Calculated properties

Cs4LiNi5S8 (Pm) (close pair) was studied in MACE-MPA-0 (machine-learned potential), where its energy change ΔE on forming the pair from isolated defects equals 0.848 eV.
Within MS-B86bl, Al$_{5}$Ca$_{4}$GaPt$_{8}$Si$_{2}$ (C2) (near configuration) (remark: doubtful: it includes the strain energy of another functional's geometry) is found to have an energy change ΔE on forming the pair from isolated defects of 0.001 eV.
In5SnSe6 (Cm) (far pair) was studied in r2SCAN (remark: doubtful), where its energy change ΔE on forming the pair from isolated defects equals 0.767 eV.
Mg4Cd4S2AsTe5 (C2) (far pair) was studied in BEEF-vdW (remark: doubtful: it includes the strain energy of another functional's geometry), where its energy change ΔE on forming the pair from isolated defects equals -0.016 eV.